Calculated properties

| Compound | Space group | System | Method | Remark | Result |
|---|---|---|---|---|---|
| Ba$_5$W$_4$O$_{15}$ | R$\bar{3}$m | - | r2SCAN+rVV10 | - | bulk modulus 104 GPa |
| Ba$_6$Pt$_5$Te$_{11}$ | C2/m | - | r2SCAN | - | net magnetic moment 0.00 μB per atom |
| ZrPt | Cmcm | - | r2SCAN | - | density 12.42 g/cm³; energy above competing phases -137 meV/atom; cohesive energy 6.88 eV/atom; states at Fermi level 0.38 per eV per atom |
| NiAg$_{71}$Al$_8$ | Pm | - | r2SCAN | - | volume 16.9 Å³ per atom |
| Li2O | Fm-3m | ion: Li, by: vacancy, directions: 3 | HSE06 (on a learned potential's structures, which DFT didn't relax again where its forces were small, with any size correction from that potential's own relaxations, and in HSEsol's lattice) | - | migration barrier for Li by vacancies in all three directions, by HSE06 0.29 eV |
| NaSi$_{13}$C$_{12}$H$_9$ | P1 | - | HSE06 | - | calculated least direct gap 3.40 eV |
| TaRe$_3$N$_6$ | P6$_3$/mcm | - | r2SCAN | - | volume 11.0 Å³ per atom |
| TiZnSb$_2$ | I$\bar{4}$2d | - | HSE06+D3 | - | calculated least direct gap 1.37 eV; density 5.24 g/cm³; energy above competing phases 622 meV/atom |
| ZnAlSe$_2$ | P$\bar{3}$m1 | - | G0W0 from r2SCAN (with r2SCAN's spin-orbit coupling added) | - | calculated least direct gap by G0W0 with spin-orbit coupling 2.47 eV; calculated excess of the least direct gap over the band gap by G0W0 with spin-orbit coupling 0.26 eV |
| tetragonal tungsten silicide | - | elements: metals | r2SCAN | - | energy of the cheapest swap of two unlike atoms 6.08 eV |
| SrCaO$_2$ | I4$_1$/amd | - | HSE06 | - | calculated band gap 5.02 eV |
| Ti$_{33}$Ge$_2$Si$_{13}$ | I422 | - | r2SCAN | the magnetic order is undecided | largest atomic moment 0.15 μB; magnetisation 0.00 T; size of the spin polarisation at Fermi level 0.00 %; lead of parallel spins over the best other order 0.0 meV per magnetic atom |